DFT results

Q: What does PBE0-D3(BJ)//ωB97X-D3(BJ) give for the reactant complex of the gas-phase ligand exchange CuI + SiH3N(CH3)2 → Cu(N(CH3)2) + SiH3I (spin-zero state) (remark: not checked against measurements)?
A: The ΔH(298 K) relative to separated reactants is -141.7 kJ mol⁻¹.

Task: estimate the HSE06 result for the point defect Cᵢ in α-gallium(III) nitride (chemical potentials referenced to the elemental phases) (remark: a lower state may be missing; not checked against measurements).
Answer: defect formation energy of the -1 charge state for EF at the valence band edge 8.96 eV

Task: estimate the B2GP-PLYP-D3(BJ)//ωB97X-D3(BJ) result for gaseous n-C4H10 (name: butane) (remark: an electronic state is unsure).
Answer: IE_v 11.39 eV

Task: estimate the r2SCAN-D4//ωB97X-D3(BJ) result for gaseous PtI3 (name: platinum triiodide) (remark: not checked against measurements; includes a large, rough spin-orbit shift; probably a little low, as the bonds to iodine come out too short).
Answer: VDE of the anion 3.51 eV